With r2SCAN-D4//ωB97X-D3(BJ), we obtain for the polar dissociation of an isolated SeHI molecule to SeI⁺ and H⁻ by electron impact (remark: not checked against measurements) a thermochemical reaction threshold ΔE(0 K) of 10.85 eV.
Calculations on the etch step (*Ge)2(*GeH)SiH + H2O2(g) → (*Ge)2SiH(OH) + *GeH(OH) (H2O2 breaking the Si-Ge dimer bond) on (100)-(2×1) Si0.5Ge0.5 with one H on each dimer atom (initial bond lengths at one Si site: Si–H 1.49 Å, Si–Ge 2.38, 2.39, 2.44 Å, cell area 1.22 nm²) with RPBE//r2SCAN+rVV10 (remark: not checked against measurements; one random arrangement of the alloy) yield a reaction energy from the separated reactants to the product of -3.79 eV.
Calculations on an O atom (neighbours Zn at 2.01 Å (which has 4 O), In at 2.08 Å (4 O), In at 2.19 Å (6 O), In at 2.20 Å (6 O); 4.0 Å from the defect) at an O vacancy holding one H (charge 0; as H on metal; the missing O was bonded to 1 In and 2 Zn; nearest metals Zn at 1.8 Å, Zn at 2.2 Å, Zn at 2.8 Å, In at 3.0 Å and Zn at 3.3 Å) in a-InGaZnO (In:Ga:Zn = 1:1:2) with DFT-r2SCAN (remark: not checked against measurements; a learned potential made the glass; it may ionize in a larger cell; this form is never the stable one in HSE06) yield an isotropic hyperfine interaction constant of the ¹⁷O nucleus of -82.0 MHz, a smallest-magnitude principal value of the ¹⁷O hyperfine tensor of -72.0 MHz, a ¹⁷O HFC tensor principal value of intermediate magnitude of -72.0 MHz and a largest-magnitude ¹⁷O A-tensor principal component of -102 MHz.
Calculations on an extra Al atom in amorphous Zr2Al2O7 (charge +3, Fermi level at mid-gap, mean over cells' lowest sites) with PBEsol on r2SCAN geometries (remark: not checked against measurements; a learned potential made the glass) yield a formation energy in the Al-rich limit (bulk Al reference) of -3.25 eV and a solution energy with a gas-phase Al atom as reference of -7.06 eV.
Calculations on the etch step (*Ge)2(*GeCl)GeCl + HF(g) → (*Ge)2(*GeCl)GeF + HCl(g) (HF replacing Cl) on Cl-Ge(100) surface (2×1, 1 Cl on each dimer atom) (A_cell = 1.28 nm²) with r2SCAN+rVV10 yield a newly formed Ge–F bond distance in the product state of 1.75 angstrom.
Calculations on the aqueous cleavage of the Si-N bond of Si(OH)3-N(SiH3)2 (a cluster model of silicon nitride) by HO2⁻ (keeping its O-O bond) (explicit solvation by 3 further H2O, 1 mol dm⁻³ etchant, by an associative mechanism) with ωB97M-V/C-PCM//B3LYP-D4 (remark: this method missed its lab check) yield a ΔG_RC relative to isolated reactants (T = 25 °C) of -19.3 kJ mol⁻¹, a Gibbs free energy of the first transition state (Si-O bond formation) relative to the separated reactants at 25 °C of 18.4 kJ mol⁻¹, a ΔG for forming the first intermediate, an adduct, from the separate reactants at 25 °C of 2.4 kJ mol⁻¹, a ΔG of the second intermediate vs. separated reactants (adduct, 25 °C) of 49.7 kJ mol⁻¹ and a Gibbs free energy of the product complex relative to the separated reactants at 25 °C of -26.2 kJ mol⁻¹.
With HSE06-D3(BJ)//r2SCAN+rVV10, we obtain for the reaction [C4H10O2Si]H* + MoCl5 → [C4H10O2Si]MoCl4* + HCl at a full inhibitor layer of butyltrihydroxysilane (bound by Si(nBu)(OH)3 + H* → SiC4H11O2* + H2O; 2.8 per nm²) on a-SiO2 with a surface OH coverage of 4.1 per nm² (in-plane cell area 1.45 nm²) (remark: not checked against measurements; one patch of a glass that a learned potential made; the separated products may be too high; the slab has a lower form) a reaction energy including product desorption, relative to the separated reactants of -0.35 eV.
With ωB97M-V//ωB97X-D3(BJ), we obtain for gaseous NHBr2 (name: dibromoamine) (remark: not checked against measurements) an adiabatic ionization potential of 9.13 eV, a vertical first electron affinity of 0.53 eV, an electron affinity (adiabatic, anion in loosely held pieces) of 2.26 eV and a vertical detachment energy of the anion (weakly bound fragments) of 3.91 eV.
With harmonic transition-state theory on rev-vdW-DF2, we obtain for the dissociation of adsorbed Cu(P(CH3)3)(acac) into Cu(acac)* and P(CH3)3* on Cu(111) (acac: acetylacetonate) (remark: this method missed its lab check on barriers) a base-10 logarithm of the forward reaction rate constant in s⁻¹ at 200 °C of 8.0, a base-10 logarithm of the forward reaction rate constant in s⁻¹ at 300 °C of 8.7, a base-10 logarithm of the forward reaction rate constant in s⁻¹ at 400 °C of 9.2, a log10 k_b (s⁻¹ per site, unit coverages) at 300 °C of 8.3 and a log10 of the reactive sticking probability at 300 °C of 0.0.
Calculations on Si-O bond breaking by HF2⁻(aq) in SiO2 modeled as a SiF3-OSiF3 cluster (explicit solvation by 3 further H2O, 1 mol dm⁻³ etchant, by an associative mechanism) with PBE0-D3(BJ)/SMD//B3LYP-D4 (remark: this method missed its lab check) yield a ΔG_RC relative to isolated reactants (T = 25 °C) of 17.5 kJ mol⁻¹, a ΔG for forming the first intermediate, an adduct, from the separate reactants at 25 °C of -17.7 kJ mol⁻¹, a ΔG‡ of TS2 measured from the separated reactants at 25 °C (Si–F formation with 4 H transfers) of 7.6 kJ mol⁻¹, a ΔG of the second intermediate vs. separated reactants (adduct, 25 °C) of -38.8 kJ mol⁻¹, a G_rel of the 3rd TS (Si-O bond-breaking step, T = 25 °C, zero at isolated reactants) of -15.5 kJ mol⁻¹ and a Gibbs energy of the third reaction intermediate (adduct) minus the summed Gibbs energies of the individual reactants at 25 °C of -30.3 kJ mol⁻¹.
Calculations on a Zn atom (neighbours O at 1.93, 1.94, 2.07 and 2.08 Å; H at 1.79 Å; nearest metal Zn at 2.99 Å; 1.79 Å from the defect) at interstitial H (charge 0; as H on metal; nearest metals Zn at 1.8 Å, Zn at 2.0 Å, In at 2.2 Å, Zn at 3.1 Å and Zn at 3.1 Å) in amorphous In-Zn oxide (In:Zn = 1:2) with DFT-r2SCAN (remark: a learned potential made the glass; the structure isn't a minimum in HSE06; the isotropic part lacks core polarization; this form is never the stable one in HSE06) yield a zinc-67 isotropic hyperfine constant of -52.8 MHz, a smallest-magnitude ⁶⁷Zn A-tensor principal component of -43.3 MHz, a ⁶⁷Zn hyperfine principal value (intermediate in magnitude) of -45.8 MHz and a principal ⁶⁷Zn HFCC (largest in magnitude) of -69.4 MHz.
Calculations on wurtzite AlN doped with 8.33% Gd on the cation sites ((0001) epitaxial film, +2% biaxial strain, alloy modeled by one Al44Gd4N48 SQS) with DFT-PBEsol (remark: not checked against measurements) yield an a of 3.240 angstrom and a cell length c of 4.962 angstrom.
With r2SCAN ΔSCF on r2SCAN+rVV10 geometries, we obtain for an S atom (in SH; bonded to H, and to Al of the surface) of reacted H2S (split into SH (on Al) and H (on O)) on clean a-Al2O3 slab (coverage = 0.90/nm2) (remark: not checked against measurements; one small patch, and a learned potential made the glass; other products may be lower) an E_B(S 2p3/2) − E_B(S 2p3/2 of S bonded to 2 H in gas-phase H2S) of -2.54 eV, an initial-state S 2p3/2 chemical shift referenced to S bonded to 2 H atoms in the free H2S molecule of -0.97 eV and a core-hole screening part of the S 2p3/2 CLS relative to S coordinated to 2 H in an isolated H2S molecule of -1.57 eV.
With DFT-HSE06, we obtain for a C vacancy next to a Si vacancy (V_C–V_Si) in 4H-SiC (4H polytype, charge -3, spin 1/2, on the hexagonal site of C and the quasi-cubic site of Si, about Cs symmetry, nucleus: Si with 4 C at 1.87 to 1.90 Å, 6.2 Å from the atom with the most spin, mean of 2 alike) (remark: the isotropic part lacks core polarization) a smallest-magnitude principal value of the ²⁹Si hyperfine tensor of -15.5 MHz, an intermediate-magnitude principal value of the ²⁹Si hyperfine tensor of -15.9 MHz and a largest-magnitude principal value of the ²⁹Si hyperfine tensor of -19.4 MHz.
With ωB97X-D3(BJ), we obtain for the gas-phase insertion InF3 + SiH2 → In(SiH2F)F2 a Hirshfeld charge of the indium atom in the product of 0.69 e and a Hirshfeld charge of the silicon atom in the product of 0.34 e.
Calculations on randomly placed Ti vacancies in TiC (space group Fm-3m) (5.8 per 100 lattice sites, or 12% of the Ti sites, atoms at rest, averaged over directions) with r2SCAN + Kubo-Greenwood on PBEsol geometries (remark: not checked against measurements; many defects may have changed form on relaxing; some light atoms bonded to each other) yield a residual electrical resistivity of 144 μΩ cm and a ratio of residual resistivity ρ_0 to defect content of 25 μΩ cm per % of sites.